Simulation summary

Q: What does r²SCAN give for the (110) surface of Mg4RhCu (I422) (ending in Mg over RhCu and, on the other side, ending in 2 Mg over Mg)?
A: The average surface energy is 1.18 J/m^2 and the mean direction-averaged surface stress (tensile positive) is 0.3 N/m.

Task: estimate the r²SCAN with HSE06 band edges result for interstitial Cd in Cd3BeS4 (P-43m) (remark: further charges may be stable).
Answer: (2+/0) CTL above the VBM 1.95 eV and (2+/0) CTL below the CBM 0.81 eV

Task: estimate the HSE result for CuAs₂O₆(100) (#15) (top layer O, then O, As and O, from the bulk band edges).
Answer: ionization potential 9.95 eV

Q: What does r²SCAN give for the point defect V_La× in Rh₄La₃Ge₄ (#71) (La-rich chemical potentials, position 4j, (x, y, z) = (0.5, 0, 0.36))?
A: The formation energy of the unrelaxed defect is 4.48 eV and the change in total magnetic moment is 0.0 μB.

Task: estimate the r²SCAN result for a random mixed crystal of PbₓIr₁₋ₓO₂ (x = 0.5) (#136).
Answer: mean nearest-neighbour Pb–O distance 2.18 angstrom and mean nearest-neighbour Ir–O distance 2.00 angstrom

Q: What does r²SCAN+rVV10 give for ULiBr₄ (#12)?
A: The average volume per atom is 31.0 Å3/atom.

Task: estimate the r²SCAN with HSE06 band edges result for the point defect V_S in Ti₂La₂O₅S₂ (#139) (growth conditions giving the lowest defect formation energy) (remark: further charges may be stable; By its imaginary polar vibration the perfect crystal would distort at 0 K, and these numbers are for the undistorted form).
Answer: formation energy ΔE_f with the Fermi level at the center of the bandgap -0.01 eV

Task: estimate the HSE result for W₂MgO₆(210) (#31) (top layer O, then O and W₂O, from the bulk band edges).
Answer: conduction band minimum below the vacuum level 4.82 eV

Task: estimate the r²SCAN with HSE06 band edges result for the point defect Li_Be in Be₃SrO₄ (#190) (crystallographic site 4f, x/a = 1/3, y/b = 2/3, z/c = 0.57) (remark: further charges may be stable).
Answer: number of unpaired electrons (q = 0) 1 and number of unpaired electrons (q = -1) 0.00

Task: estimate the r²SCAN+rVV10 with HSE06 band edges result for the point defect Ni_Mo in ordered MoSe₀.₅S₁.₅ (#156) (1b site (1/3, 2/3, 0.49)).
Answer: ZPL for capture of a valence-band hole (initial charge state -1) 0.72 eV, Franck-Condon shift d_FC for capture of a hole by a center of charge -1 0.08 eV, peak photon energy emitted if hole capture by the -1 charge state is radiative 0.64 eV and free-to-bound emission linewidth at 300 K (hole capture in charge state -1) 0.15 eV

Q: What does r²SCAN with HSE06 band edges give for the point defect Snᵢ in chalcopyrite zinc tin nitride (#122) (remark: further charges may be stable)?
A: The (+/0) CTL below the CBM is 0.01 eV.

Q: What does r²SCAN give for RhTi(001) (#123) (top layer half a layer of Rh, then Ti)?
A: The Δz of surface Rh (positive away from the slab center) is -0.32 angstrom.

Task: estimate the HSE result for interstitial Ca in breyite (CaSiO3) (P-1) (remark: further charges may be stable).
Answer: ZPL for capture of a valence-band hole (initial charge state +1) 5.01 eV, Franck-Condon shift d_FC for capture of a hole by a center of charge +1 1.13 eV, mean energy of the phonons coupled to hole capture by a centre of charge +1 54 meV, ΔE_b (classical, nonradiative hole capture, q = +1) 3.32 eV, peak photon energy emitted if hole capture by the +1 charge state is radiative 3.88 eV and free-to-bound emission linewidth at 300 K (hole capture in charge state +1) 0.66 eV

Task: estimate the HSE result for the point defect Wᵢ in trigonal yttrium oxyfluoride (remark: further charges may be stable).
Answer: (3+/2+) CTL above the VBM 2.57 eV, (3+/2+) CTL below the CBM 4.07 eV, (2+/+) CTL above the VBM 4.54 eV, (2+/+) CTL below the CBM 2.10 eV, (+/0) CTL above the VBM 5.52 eV and (+/0) CTL below the CBM 1.12 eV

Q: What does r²SCAN+U+rVV10 give for C₈H₁₆CoO₁₂(001) (#2) (top layer H, then H and O)?
A: The Co magnetic moment (topmost sites, within atomic spheres) is 2.62 μB.

Task: estimate the r²SCAN with HSE06 band edges result for Zn on Cu's site in AgCu2PS4 (I-42m) (in the growth that favours it most) (remark: further charges may be stable).
Answer: charge-state +1 formation energy (E_F at the VB maximum) -0.23 eV and charge-state -1 formation energy (E_F at the VB maximum) 3.67 eV

Task: estimate the HSE result for In on Sn's site next to Na on Sn's site in alpha-SnO (P4/nmm).
Answer: (0/2−) CTL above the VBM 0.10 eV and (0/2−) CTL below the CBM 0.51 eV

Q: What does HSE give for the point defect Hᵢ in dibarium silicide (#62)?
A: The (+/0) CTL above the VBM is 0.30 eV and the (+/0) CTL below the CBM is 0.00 eV.

Q: What does r²SCAN give for VCa₂N₃(001) (#15) (top layer N, then Ca, from the bulk band edges)?
A: The ionization potential is 4.72 eV.

Task: estimate the r²SCAN result for ScInB₂O₆(011̄2) (#148) (top layer half a layer of O, then half a layer of B₂O₂, half a layer of O and ScIn).
Answer: calculated surface band gap 3.76 eV

Q: What does HSE give for Zn_Ga–Be_Ga in wurtzite gallium nitride (#186)?
A: The net spin moment at charge -1 is 1 μB and the net spin moment at charge -2 is 0 μB.

Q: What does r²SCAN with HSE06 band edges give for the point defect In_Cd in GaCdAsS (#160)?
A: The (+/0) CTL below the CBM is 0.01 eV.

Q: What does HSE give for hexagonal GST124(101̄10) (#166) (top layer Te, then Sb, from the bulk band edges)?
A: The ionization potential is 4.51 eV.

Q: What does r²SCAN+rVV10 give for In2AlAs3 (I-4m2)?
A: The ΔE_hull is 13 meV atom⁻¹, the cohesive energy of the solid is 3.47 eV/atom and the ρ is 5.09 g cm⁻³.